Computed values

HCOO on CO/Rh(211) at a precoverage of 9.4 CO/nm², simulation cell of 1.07 nm² in the surface plane / rev-vdW-DF2 / closest O(ads)–Rh(surf) contact: 2.09 angstrom / d(O–C) in the adsorbate: 1.27 angstrom / d(C–H) in the adsorbate: 1.10 angstrom